Calculated properties

Calculations on thermal ALD of Ru on Ru(10-15) using Ru(dmbd)(CO)3 and O3 (doses: 10 Pa for 2 s then 100 Pa for 10 s, with 5 s purges, dmbd: 2,3-dimethylbutadiene) with a mean-field microkinetic model on r2SCAN+rVV10//rev-vdW-DF2 (worse than guessing on published processes) (remark: this model missed its lab check; every site acts as a step edge in the model; the precursor already loosens a ligand as it lands; the model has no sink for the precursor's carbon, so any that stays limits growth; saturation is unsure, as dense layers rebuild the surface; self-limited growth, with solid RuO2 favoured; the cycles swing, perhaps falsely, and their mean is taken) yield a net growth per cycle (GPC) of Ru at 200 °C of 2.1 atoms/nm².